Calculated properties

PBEsol ΔSCF on HSE06 geometries run on fully strained In₀.₅Ga₀.₅As epilayer on InP(001), P atom (bonded to 4 In at 2.55 to 2.56 Å; 2.3 Å into the InP from the interface) in a stack (remark: atoms' shifts narrowly missed their lab check; one small model of the interface; the alloy is an ordered stand-in) finished: EB − ⟨EB⟩ for P 2p (average taken inside the InP) = -0.01 eV, ΔEB(P 2p, initial state) relative to the InP interior mean = 0.01 eV, screening contribution to the P 2p binding energy shift relative to the average in the InP interior = -0.02 eV
r²SCAN ΔSCF run on diamond-cubic Ge [Fd-3m], P on Ge's site next to interstitial F, at the measured lattice, charge 0, atom: P with 4 Ge at 2.40 to 2.62 Å, part of the defect (remark: such values missed their lab check, which had only other elements; one k-point can split like atoms by about 0.3 eV) finished: P 2p core-level binding energy shift relative to substitutional P on the Ge site in charge state +1 = -0.59 eV, initial-state term of ΔEB(P 2p) (reference: P on the Ge site, defect charge +1) = -0.59 eV, final-state contribution to the P 2p core-level shift relative to P on the Ge site in charge state +1 = 0.00 eV
HSE06 ΔSCF on r²SCAN geometries run on β-Si₃N₄ [P6₃/m], P-Mg pair (P_Si–Mg_Si), charge -1, atom: P with 4 N at 1.57 to 1.68 Å, part of the defect (remark: such values missed their lab check, which had only other elements) finished: P 2p core-level binding energy shift relative to substitutional P on the Si site in charge state +1 = -1.43 eV
r²SCAN ΔSCF run on zinc-blende InP, As dopant on an In site, charge 0, atom: P with 1 As at 2.51 Å and 3 In at 2.57 Å, 2.5 Å from the defect (remark: such values missed their lab check, which had only other elements; one k-point can split like atoms by about 0.3 eV) finished: binding-energy shift of the P 2p photoemission peak from its position in the defect-free material = 0.03 eV, P 2p BE shift due to initial-state effects, relative to the perfect lattice = 0.28 eV, final-state contribution to the P 2p core-level shift relative to the perfect crystal = -0.25 eV
r²SCAN ΔSCF run on 4H-SiC [P63mc], P on Si's site next to a vacancy of C, 4H polytype, charge +1, on the C site with 4 Si at 1.88 to 1.90 Å and the Si site with 4 C at 1.89 to 1.90 Å, atom: P with 3 C at 1.86 Å, part of the defect (remark: such values missed their lab check, which had only other elements) finished: P 2p core-level binding energy shift relative to substitutional P on the Si site in charge state +1 = -2.01 eV, initial-state term of ΔEB(P 2p) (reference: P on the Si site, defect charge +1) = -1.83 eV, final-state contribution to the P 2p core-level shift relative to P on the Si site in charge state +1 = -0.18 eV
HSE06 ΔSCF on r²SCAN geometries run on α-quartz SiO2 [P3221], P on Si's site next to Zr on Si's site, charge +1, atom: P with 4 O at 1.51 to 1.54 Å, part of the defect (remark: such values missed their lab check, which had only other elements) finished: P 2p core-level binding energy shift relative to substitutional P on the Si site in charge state +1 = -0.47 eV
PBEsol ΔSCF on r²SCAN geometries run on wurtzite AlN [P6₃mc], P dopant on an Al site, charge -2, atom: P with 2 N at 1.84 to 1.85 Å and 2 Al at 2.54 Å, part of the defect (remark: such values missed their lab check, which had only other elements) finished: P 2p core-level binding energy shift relative to substitutional P on the Al site in charge state +2 = -6.22 eV
r²SCAN ΔSCF run on zinc-blende GaP, H in an interstitial position, charge -1, atom: P with 4 Ga at 2.35 to 2.68 Å, 4.4 Å from the defect (remark: such values missed their lab check, which had only other elements) finished: binding-energy shift of the P 2p photoemission peak from its position in the defect-free material = -0.69 eV, P 2p BE shift due to initial-state effects, relative to the perfect lattice = -0.64 eV, final-state contribution to the P 2p core-level shift relative to the perfect crystal = -0.05 eV
r²SCAN ΔSCF run on alpha-Al2O3 [R-3c], P on Al's site, charge -2, atom: P with 3 O at 1.93 to 1.94 Å and 1 Al at 2.51 Å, part of the defect (remark: such values missed their lab check, which had only other elements) finished: P 2p core-level binding energy shift relative to substitutional P on the Al site in charge state +2 = -7.55 eV, initial-state term of ΔEB(P 2p) (reference: P on the Al site, defect charge +2) = -7.65 eV, final-state contribution to the P 2p core-level shift relative to P on the Al site in charge state +2 = 0.10 eV
HSE06 ΔSCF on r²SCAN geometries run on alpha-GaN, F-P pair (Fᵢ–P_N), charge -1, atom: P with 4 Ga at 2.15 to 2.25 Å and 1 F at 2.37 Å, part of the defect (remark: such values missed their lab check, which had only other elements) finished: P 2p core-level binding energy shift relative to substitutional P on the Ga site in charge state +2 = -6.89 eV
PBEsol ΔSCF on r²SCAN geometries run on monoclinic HfO₂, P dopant on a Hf site, charge -1, atom: P with 3 O at 1.65 to 1.70 Å, part of the defect (remark: such values missed their lab check, which had only other elements) finished: P 2p core-level binding energy shift relative to substitutional P on the Hf site in charge state +1 = -2.47 eV
r²SCAN ΔSCF run on zinc-blende Si₀.₅Ge₀.₅ [F4̄3m], vacancy-P pair (V_Si–P_Ge), an ordered alloy, charge +1, atom: P with 3 Si at 2.29 to 2.31 Å, part of the defect (remark: such values missed their lab check, which had only other elements; one k-point can split like atoms by about 0.3 eV) finished: P 2p core-level binding energy shift relative to substitutional P on the Ge site in charge state +1 = -1.23 eV, initial-state term of ΔEB(P 2p) (reference: P on the Ge site, defect charge +1) = -1.32 eV, final-state contribution to the P 2p core-level shift relative to P on the Ge site in charge state +1 = 0.09 eV
r²SCAN ΔSCF on HSE06 geometries run on In-terminated InP(001)/HfO₂ heterostructure, P atom (bonded to 4 In at 2.55 to 2.56 Å; 7.9 Å into the InP from the interface) in a stack (remark: atoms' shifts narrowly missed their lab check; one small model of the interface) finished: EB − ⟨EB⟩ for P 2p (average taken inside the InP) = 0.00 eV
PBEsol ΔSCF on r²SCAN geometries run on sinoite (Si₂N₂O), H-P pair (Hᵢ–P_Si), charge 0, atom: P with 1 H at 1.42 Å, 1 O at 1.61 Å and 3 N at 1.69 to 1.89 Å, part of the defect (remark: such values missed their lab check, which had only other elements) finished: P 2p core-level binding energy shift relative to substitutional P on the Si site in charge state +1 = -1.76 eV
PBEsol ΔSCF on HSE06 geometries run on coherent epitaxial GaP film on Si(001), P atom (bonded to 4 Ga at 2.36 to 2.37 Å; 6.8 Å into the GaP from the interface) in a stack (remark: atoms' shifts narrowly missed their lab check; one small model of the interface) finished: EB − ⟨EB⟩ for P 2p (average taken inside the GaP) = 0.00 eV, ΔEB(P 2p, initial state) relative to the GaP interior mean = 0.00 eV, screening contribution to the P 2p binding energy shift relative to the average in the GaP interior = 0.00 eV
PBEsol ΔSCF on r²SCAN geometries run on monoclinic InGaZnO₄ [P2/m], P dopant on an O site, Ga and Zn ordered in rows, charge +1, on the O site with 2 Ga at 1.90 Å and 2 Zn at 1.99 to 2.34 Å, atom: P with 1 O at 1.71 Å, 1 Zn at 2.15 Å and 2 Ga at 2.28 Å, part of the defect (remark: such values missed their lab check, which had only other elements) finished: P 2p core-level binding energy shift relative to substitutional P on the O site in charge state -1 = 2.66 eV